Computed values

Task: estimate the r²SCAN+rVV10 result for the reaction O-H* + BCl3 + NMe3 → O-BCl2* + NMe3·HCl (first ligand exchange) on α-cristobalite SiO₂(101) surface with 4.9 single silanol groups/nm² (simulation cell of area 1.63 nm²) (remark: not checked against measurements).
Answer: E_ads of both molecules co-adsorbed before reaction, negative when bound -2.16 eV and energy of reaction ΔE_r at the most favourable site studied (reactants and products both separated) -1.46 eV

Q: What does r²SCAN+rVV10 give for the etch step (*N)2(*NH)SiCl + HF(g) + H2O(g) → (*N)2(*NH)SiF + HCl(g) + H2O(g) (HF replacing Cl, with H2O as the proton's relay) on β-Si3N4(0001) with 6.0 NH2 and 6.0 NH per nm² (1.50 nm² cell) (remark: not checked against measurements)?
A: The combined adsorption energy E_ads of both molecules in the pre-reaction complex (negative if favourable) is -1.47 eV.